Simulation summary

DFT-r2SCAN predicts that Ir2MnSn (#47) has a net magnetic moment μ of 0.00 Bohr magnetons per atom. DFT-r2SCAN predicts that Ga2B (#1) has a net magnetic moment μ of 0.00 Bohr magnetons per atom.